At the r2SCAN level, an O vacancy plus 2 F near the a-SiO2/a-InGaZnO4 heterointerface, model 2 (a-InGaZnO4 side of interface 1, d = 2.3 Å) (remark: one site in one model; includes a wider rearrangement of the stack; not checked against measurements) shows a binding energy (positive if bound) relative to 2 free F atoms (charge 0 before and after) of 10.44 eV.